| Crystal | Space group | Case | Method | Remark | Result | observed |
|---|---|---|---|---|---|---|
| BaSrCa2As2O | I4mm | - | RS-DDH | - | theoretical VBM–CBM gap 1.6 eV | - |
| SrPtSb2 | Cmmm | - | DFT-PBEsol | doubtful | Fermi velocity averaged over the Fermi surface 5.011 10⁵ m/s | - |
| BeCu2SiS4 | I-42m | - | DFT-r2SCAN | without LO-TO splitting | highest phonon wavenumber at q = 0 (without LO–TO splitting) 569 cm-1 | - |
| HgZnSn2As4 | I-4 | - | DFT-HSE06 | - | average volume per atom 27 Å^3/atom | - |
| SrRu2O6 | P-31m | -1.5% isotropic strain within the (0001) plane | DFT-PBEsol | - | average volume per atom 13 Å^3/atom | - |
| In3AlS6 | Cm | at 4 GPa | DFT (LDA) | - | theoretical VBM–CBM gap 0.5 eV | - |
| Ti2Co2Cu | Immm | - | PET-OMat-S (machine-learned potential) | - | lowest Γ-point phonon frequency excluding acoustic modes (imaginary reported as negative) 97.21 cm-1 | - |
| Sc3NiCu2 | Cmmm | pressurized to 4 GPa | DFT-r2SCAN | - | unit-cell parameter a 4.487 Å; cell length b 13.41 Å; lattice constant c 3.168 Å; calculated density 5.584 g/cm^3; average nearest-neighbor distance ⟨dNN⟩ 2.718 Å; shortest Ni–neighbor distance in the first coordination shell 2.695 Å | - |
| Ti2Ta4N3 | Cm | - | PBEsol+SOC | doubtful: it includes the strain energy of another functional's geometry | ΔEf -1.2 eV per atom | - |
| AlAsO4 | P3121 | - | r²SCAN+D4 | - | ΔEf -2.2 eV per atom | formation enthalpy -1431.1 kJ/mol (298.15 K) |
| Mg2CdZnO4 | P3m1 | - | B1WC | - | theoretical VBM–CBM gap 2.3 eV | - |
| Y2ZnFe3 | R-3m | - | MS1 | - | density of electronic states g(E) within roughly 0.2 eV on either side of the Fermi level 0.999 states/eV per atom; spin polarization around the Fermi energy -34.93 %; largest on-site spin moment 2.048 μ_B | - |